GGA-PBEsol run on ordered Sr2MgSb0.5As1.5 in Cm finished: harmonic mean of the directional hole effective masses = 0.368 mₑ, arithmetic mean of the Voigt and Reuss shear moduli = 25.01 GPa, isotropic Young's modulus in the Voigt–Reuss–Hill (VRH) scheme = 62.27 GPa, ω_max(Γ) of the simulation cell = 272.9 cm⁻¹, mixing energy relative to Sr2MgSb2 and Sr2MgAs2 in the Cmc21 structure = 2.297 meV per atom, Voigt-Reuss-Hill Poisson ratio ν_VRH = 0.245